{"formula": "aqueous half-reaction [Sn(OH)2(H2O)4]²⁺ + 2 H⁺ + 2 e⁻ ⇌ [Sn(H2O)5]²⁺ + H2O", "xc": "PBE0-D3(BJ)/SMD//B3LYP-D4 with 12 explicit outer waters", "remark": "the method's mean absolute error on like measurements is 0.19 V", "standard electrode potential vs SHE [V]": 0.29}
{"formula": "monoclinic ZrO2", "sg": "P21/c", "case": "interstitial H next to interstitial O, charge -1", "xc": "r2SCAN", "remark": "such values missed their lab check, which had only other elements", "initial-state Zr 3d BE shift vs. pristine bulk (one atom at 2.4 Å from the defect center, lower-valued of 2 distinct environments there) [eV]": -0.23, "initial-state Zr 3d core-level binding energy shift relative to the pristine crystal for an atom 2.4 Å from the defect center (higher value of 2 inequivalent site types at that distance) [eV]": 0.17, "defect-induced change in the 3d binding energy of one zirconium atom 2.5 Å from the center of the defect (initial-state model, relative to the perfect crystal) [eV]": -0.12, "Zr 3d core-electron binding energy shift ΔCEBE referenced to defect-free bulk (initial-state model, mean of 2 atoms at a distance of 2.9 Å from the defect centre) [eV]": -0.17, "defect-induced change in the 3d binding energy of one zirconium atom 3.1 Å from the center of the defect (initial-state model, relative to the perfect crystal) [eV]": -0.25, "defect-induced change in the 3d binding energy of one zirconium atom 4.0 Å from the center of the defect (initial-state model, relative to the perfect crystal) [eV]": -0.25}
{"formula": "N on O's site with added H near the interface of amorphous HfO2 on amorphous InGaZn4O7", "case": "2.7 Å into the amorphous InGaZn4O7 from interface 1", "xc": "HSE06", "remark": "one site in one model; not checked against measurements", "hydrogen binding energy with respect to interstitial H 5.8 Å into amorphous InGaZn4O7 (positive = bound), Fermi level at the conduction-band minimum of amorphous InGaZn4O7 [eV]": 1.35}
{"formula": "electron-impact polar dissociation of SbS gas to S⁻ + Sb⁺", "xc": "CCSD(T)//ωB97X-D3(BJ)", "remark": "not checked against measurements; an atom's spin-orbit lowering may be too small", "thermochemical threshold Eth(0 K) [eV]": 10.15}
{"formula": "reaction Ir(acac)(CO)2* → Ir(CH3C(O)CHC(CH2)O)(CO)2* + H* on Al/Ir-terminated IrAl(110)", "case": "acac: acetylacetonate", "xc": "optB88-vdW//rev-vdW-DF2", "remark": "this method puts whole depositions too far uphill", "ΔE of reaction with adsorbates at infinite separation [eV]": -0.47}
{"formula": "TaSi2", "sg": "P6_222, No. 180", "case": "Ti(Si)", "xc": "PBEsol", "remark": "not checked against measurements", "formation energy above that of the most favorable Ti site, at the Ta-rich extreme where the formation energy of a native defect falls to zero [eV]": 0.00, "formation energy above that of the most favorable Ti site, at the Si-rich extreme where the formation energy of a native defect falls to zero [eV]": 5.55, "defect formation energy relative to the lowest-energy Ti site, with chemical potentials halfway between their extremes [eV]": 2.44}
{"formula": "Σ3 (112) symmetric tilt grain boundary about the [1-10] axis in CsCl-type NiAl, with an interstitial C", "case": "solute coverage of 1.24 nm⁻²", "xc": "PBEsol", "remark": "not checked against measurements", "E_seg (best site, relative to the matching site in bulk NiAl, negative if bound) [eV]": -1.16}
{"formula": "ZrCo2Si2", "sg": "I4/mmm, No. 139", "xc": "r2SCAN", "remark": "not checked against measurements", "squared Drude plasma frequency (ħω_p)² along a [eV²]": 14.0, "(ħω_p,c)² [eV²]": 31.1}